Calculated properties

| formula | space group | case | method | density of states within about 0.4 eV of the Fermi level [states/eV per atom] |
|---|---|---|---|---|
| PtPd2Ag6 | C2/m | Au substituting for Ag (next to 8 Ag, 1 Pd and 3 Pt), 16.7% Au | r2SCAN meta-GGA | 0.296 |